DFT results

TiV2O7 [R-3] by r2SCAN+U+rVV10 → bulk modulus B 26 GPa
TiFeCo2 [Fm-3m] by DFT (r2SCAN) → bulk modulus B 180 GPa
monoclinic Y5NbMo2O16 [P2/c] by DFT (PBEsol) → bulk modulus B 123 GPa
Mg5Pd5Sb [P3m1] by r2SCAN+rVV10 → bulk modulus B 100 GPa
orthorhombic SrSb2Te8Se2 [C222_1] by DFT (r2SCAN) → bulk modulus B 16 GPa
SrTaS3 [Pnma] by DFT (r2SCAN) → bulk modulus B 66 GPa
rhombohedral W9C4 [R32] by DFT (r2SCAN) → bulk modulus B 352 GPa
rock-salt thallous bromide by DFT (r2SCAN) → bulk modulus B 19 GPa; vs observed: TlBr (CsCl type, Pm-3m): bulk modulus 22.43 GPa (single crystal, 300 K, adiabatic, ultrasonic pulse)
orthorhombic YTc2Si [Cmcm] by r2SCAN+rVV10 → bulk modulus B 121 GPa
orthorhombic MgAlSbTe [Pmn2_1] by r2SCAN+rVV10 → bulk modulus B 46 GPa
cubic BiCuSe2 [Fd-3m] by r2SCAN+rVV10 → bulk modulus B 74 GPa
orthorhombic ScWMoB6 [Pbam] by DFT (r2SCAN) → bulk modulus B 265 GPa